monoclinic calcium lead uranium oxide (CaPb2UO6) (P21/c)
functional: Boltzmann equation in r²SCAN
mean width of the phonons, as a share of their frequency, at 300 K by the Boltzmann equation in r2SCAN: 15.75 %

tetragonal Sc2GeSe (P4/mmm), temperature: 300
functional: Boltzmann equation in r²SCAN+rVV10
mean width of the phonons, as a share of their frequency, at 300 K by the Boltzmann equation in r2SCAN: 0.40 %
share of the lattice thermal conductivity that is tunnelling between modes at 300 K by the Boltzmann equation in r2SCAN: 0.00 %

tetragonal thallium monosulfide (I4/mcm)
functional: Boltzmann equation in r²SCAN+rVV10
mean width of the phonons, as a share of their frequency, at 300 K by the Boltzmann equation in r2SCAN: 8.09 %

cubic strontium gold antimonide (Sr2AuSb) (Fm-3m)
functional: Boltzmann equation in r²SCAN+rVV10
mean width of the phonons, as a share of their frequency, at 300 K by the Boltzmann equation in r2SCAN: 8.74 %

rhombohedral tin telluride (Sn2Te3) (R-3m)
functional: Boltzmann equation in r²SCAN+rVV10
mean width of the phonons, as a share of their frequency, at 300 K by the Boltzmann equation in r2SCAN: 2.07 %

Cs2ZnBr4 (Pnma)
functional: Boltzmann equation in r²SCAN
mean width of the phonons, as a share of their frequency, at 300 K by the Boltzmann equation in r2SCAN: 35.50 %

ZrVCl6 (P-31c), temperature: 300
functional: Boltzmann equation in r²SCAN+D3
mean width of the phonons, as a share of their frequency, at 300 K by the Boltzmann equation in r2SCAN: 1.83 %
share of the lattice thermal conductivity that is tunnelling between modes at 300 K by the Boltzmann equation in r2SCAN: 6.29 %

monoclinic Al2GeO4(OH)2 (C2/c)
functional: Boltzmann equation in r²SCAN
mean width of the phonons, as a share of their frequency, at 300 K by the Boltzmann equation in r2SCAN: 38.34 %